First-principles data

TiTaAl6 (Cmmm), -3% biaxial strain in the (001) plane, other dimensions held by PET-MAD-S 1.6 (machine-learned potential) → E(ε) − E(0) 28.17 meV per atom, average in-plane stress (tensile positive) -10.58 GPa
Al5GaP6 (P31m), +1.6% biaxial strain in the (0001) plane by r²SCAN+D3(BJ)-ATM → E(ε) − E(0) 6.633 meV per atom, average in-plane stress (tensile positive) 3.192 GPa
Sr2ZrSnO6 (I4/m, #87), +2.25% (001) biaxial strain, out-of-plane dimension fixed by PBEsol → E(ε) − E(0) 13.36 meV per atom, average in-plane stress (tensile positive) 7.016 GPa
Li2ZnTiH8 (P-1, #2), ε_[001] = +3%, uniaxial by PET-OMat-S (machine-learned potential) (remark: doubtful: it relaxed to a cell whose proportions differ from the given one's by over 8%) → E(ε) − E(0) 0.075 meV per atom, stress along the uniaxial loading direction (positive for tension) 0.112 GPa
Sc2O3 (R-3c), -1% uniaxial strain along [0001] by PBEsol → E(ε) − E(0) 0.750 meV per atom, stress along the uniaxial loading direction (positive for tension) -1.884 GPa
K2TaNbO6 (R3m, #160), -2.25% (0001) biaxial strain, out-of-plane dimension fixed by PET-OMat-S (machine-learned potential) → E(ε) − E(0) 14.38 meV per atom, average in-plane stress (tensile positive) -7.869 GPa
WMoO6 (Amm2), -1.5% uniaxial strain along [010] by LDA → E(ε) − E(0) 1.471 meV per atom, stress along the uniaxial loading direction (positive for tension) -2.323 GPa
cubic BaTiO3 (Pm-3m, #221), (001) plane strained biaxially by -1.6% by LDA → E(ε) − E(0) 8.369 meV per atom, average in-plane stress (tensile positive) -6.799 GPa
NiAg3 (P4/mmm, #123), -1.5% uniaxial deformation along [110], cell otherwise fixed by EAM (force field) → E(ε) − E(0) 1.629 meV per atom, stress along the uniaxial loading direction (positive for tension) -2.216 GPa
Sr5Al9 (R-3m, #166), (0001) plane strained biaxially by +2% by PET-OMAD-S (machine-learned potential) → E(ε) − E(0) 5.794 meV per atom, average in-plane stress (tensile positive) 1.907 GPa
LiAgTa2O6 (R32, #155), +3% (0001) biaxial strain, out-of-plane dimension fixed by PET-OMat-S (machine-learned potential) → E(ε) − E(0) 19.36 meV per atom, average in-plane stress (tensile positive) 8.069 GPa
HfZrO4 (P-4m2, #115), (001) plane strained biaxially by -1.5% by PBE → E(ε) − E(0) 9.390 meV per atom, average in-plane stress (tensile positive) -8.615 GPa
Cu3Al (Pmmn, #59), (001) plane strained biaxially by -3% by r2SCAN (remark: doubtful) → E(ε) − E(0) 18.31 meV per atom
α-MoB, (110) plane strained biaxially by -1.2% by PET-OMAD-S (machine-learned potential) → E(ε) − E(0) 5.733 meV per atom, average in-plane stress (tensile positive) -7.856 GPa
YLu2ScO6 (R3, #146), (11-20) plane strained biaxially by -1% by PET-OMat-S (machine-learned potential) → E(ε) − E(0) 2.029 meV per atom, average in-plane stress (tensile positive) -2.326 GPa
Sn5SbAs6 (Cm, #8), (100) plane strained biaxially by +1% by SCAN (remark: doubtful: it includes the strain energy of another functional's geometry) → E(ε) − E(0) 4.023 meV per atom
LaScB2O6 (R-3, #148), +1.5% uniaxial deformation along [11-20], cell otherwise fixed by r2SCAN → E(ε) − E(0) 1.947 meV per atom, stress along the uniaxial loading direction (positive for tension) 4.030 GPa
Sb4SeTe5 (P1, #1), (010) plane strained biaxially by +0.5% by SevenNet-0+D3(BJ) (machine-learned potential) → E(ε) − E(0) 0.193 meV per atom, average in-plane stress (tensile positive) 0.199 GPa
SiGe (P3m1), -3% biaxial strain in the (11-20) plane by GFN1-xTB (tight binding) → E(ε) − E(0) 19.45 meV per atom, average in-plane stress (tensile positive) -4.358 GPa
GaBP2 (P-4m2, #115), -3% (001) biaxial strain, out-of-plane dimension fixed by PBEsol → E(ε) − E(0) 24.85 meV per atom, average in-plane stress (tensile positive) -9.125 GPa
10H-ZnS (P63mc), -1.6% biaxial strain in the (10-10) plane by Stillinger-Weber (force field) → E(ε) − E(0) 3.477 meV per atom, average in-plane stress (tensile positive) -1.904 GPa
GeSSe, sheet, +2.4% uniaxial strain in its plane, at right angles to a shortest lattice vector, other dimensions held by CHGNet 0.3.0 (machine-learned potential) → E(ε) − E(0) -31.31 meV per atom, uniaxial membrane stress (negative in compression) -1.582 N/m
ZrTiCu2 (P4mm, #99), (001) plane strained biaxially by +1% by EAM (force field) → E(ε) − E(0) 0.850 meV per atom, average in-plane stress (tensile positive) 0.898 GPa
monoclinic HfO2 (P21/c), +1.5% biaxial strain in the (001) plane by SevenNet-0 (machine-learned potential) → E(ε) − E(0) 6.352 meV per atom, average in-plane stress (tensile positive) 5.742 GPa